Calculated properties

With HSEsol, we obtain for the (100) tetragonal CoGe<sub>2</sub>NiSc surface [I-4m2] (3.8 Å film) (remark: doubtful: it includes the strain energy of another functional's geometry) a surface energy γ of 1.70 J/m^2. With MACE-MPA-0 (machine-learned potential), we obtain for the (11-20) hexagonal IrMn<sub>2</sub>N surface [P-6m2] (11.9 Å film) a surface energy γ of 2.40 J/m^2. Calculations on the (110) tetragonal In<sub>3</sub>Sr<sub>4</sub>Zn surface [P4/mmm] (11.1 Å film) with hybrid DFT (HSE06) (remark: doubtful: it includes the strain energy of another functional's geometry) yield a surface energy γ of 0.48 J/m^2. Calculations on the (110) tetragonal NiRuY<sub>2</sub> surface [P4/mmm] (4.7 Å film) with SevenNet-0 (machine-learned potential) yield a surface energy γ of 0.90 J/m^2. Calculations on the (010) orthorhombic CrO<sub>4</sub>W surface [Cmmm] (6.7 Å film) with DFT (r2SCAN) (remark: not the ground state) yield a surface energy γ of 0.95 J/m^2. With DFT (r2SCAN), we obtain for the (110) cubic GeIrMnRu surface [F-43m] (8.5 Å film) a surface energy γ of 1.85 J/m^2. Calculations on the (100) surface of In4GaP5 [I-4m2] (4.1 Å film) with DFT (PBEsol) yield a surface energy γ of 0.59 J/m^2. With DFT (PBEsol), we obtain for the (110) tetragonal NbV<sub>5</sub>W<sub>4</sub> surface [P4/mmm] (6.5 Å film) a surface energy γ of 3.10 J/m^2. Calculations on the (010) monoclinic MgTe<sub>3</sub>Zn<sub>2</sub> surface [Cc] (6.6 Å film) with DFT (r2SCAN) yield a surface energy γ of 0.37 J/m^2. Calculations on the (100) surface of InGa2As2Sb [I-4m2] (10.5 Å film) with r²SCAN+SOC (remark: doubtful: it includes the strain energy of another functional's geometry) yield a surface energy γ of 0.59 J/m^2. With DFT (PBEsol), we obtain for the (100) monoclinic Co<sub>3</sub>Ni<sub>2</sub>O<sub>8</sub> surface [C2/m] (8.9 Å film) (remark: doubtful) a surface energy γ of 0.65 J/m^2. Calculations on the (100) orthorhombic Mg<sub>2</sub>ScSn<sub>3</sub> surface [Cmmm] (9.0 Å film) with DFT (r2SCAN) yield a surface energy γ of 0.68 J/m^2. Calculations on the (100) orthorhombic AlCsH<sub>2</sub> surface [Cmcm] (8.9 Å film) with DFT (r2SCAN) yield a surface energy γ of 0.36 J/m^2. With r²SCAN+rVV10, we obtain for the (110) cubic LiNi<sub>2</sub>Si surface [Fm-3m] (9.7 Å film) a surface energy γ of 1.62 J/m^2. With DFT (r2SCAN), we obtain for the (11-20) rhombohedral AuInLaPd surface [R3m] (7.1 Å film) a surface energy γ of 0.97 J/m^2. With DFT (PBEsol), we obtain for the (110) surface of Pt4AuCu [P4/mmm] (3.9 Å film) a surface energy γ of 2.10 J/m^2. Calculations on the (101) surface of Nb4VRu [P4/mmm] (9.0 Å film) with DFT (PBEsol) yield a surface energy γ of 2.83 J/m^2. Calculations on the (11-20) rhombohedral O<sub>2</sub>SrZn surface [R-3m] (5.7 Å film) with rigid-ion Morse (force field) yield a surface energy γ of 0.39 J/m^2. Calculations on the (100) tetragonal Hg<sub>3</sub>SeTe<sub>2</sub> surface [I-4m2] (9.1 Å film) with rSCAN (remark: doubtful: it includes the strain energy of another functional's geometry) yield a surface energy γ of 0.14 J/m^2. With hybrid DFT (HSE06), we obtain for the (100) surface of Cd4HgO5 [C2/m] (9.6 Å film) (remark: doubtful: it includes the strain energy of another functional's geometry) a surface energy γ of 1.45 J/m^2. Calculations on the (110) surface of Ta4MoCr [P4/mmm] (6.7 Å film) with DFT (PBEsol) yield a surface energy γ of 2.88 J/m^2. With DFT (r2SCAN), we obtain for the (100) tetragonal AgAuCl<sub>6</sub>Cs<sub>2</sub> surface [I4/mmm] (3.6 Å film) a surface energy γ of 0.17 J/m^2. Calculations on the (100) surface of BaCuGa3 [I4mm] (8.8 Å film) with r²SCAN-L (remark: doubtful: it includes the strain energy of another functional's geometry) yield a surface energy γ of 0.78 J/m^2. Calculations on the (100) surface of BaPtGa3 [I4mm] (11.2 Å film) with DFT (PBEsol) yield a surface energy γ of 0.93 J/m^2.